With vdW-DF2, we obtain for a Bi dopant on a Si site in triclinic Pd13Si2 [#2] (1 in every 4 substituted) (remark: doubtful: it includes the strain energy of another functional's geometry) a substitution energy of 1.14 eV. With r2SCAN+D3(BJ)-ATM, we obtain for Ti substituting for Lu in Lu2Sn2O7 [Fd-3m] (1 in 8) (remark: doubtful: it includes the strain energy of another functional's geometry) a substitution energy of 3.31 eV.